First-principles data

When Ba substituting for Cs (8-fold site) in Cs3MnH5 in I4/mcm (1 in 12) is calculated with HSE, the theoretical maximum gap around the Fermi energy is 2.772 eV, the theoretical HOMO-LUMO gap is 0.527 eV, the total magnetic moment per cell is 19 μ_B and the largest on-site spin moment is 3.844 μ_B.

When Mg2RuH6 in Fm-3m is calculated with PET-MAD-S 1.6 (machine-learned potential), the enthalpy of formation is -0.38 eV/atom.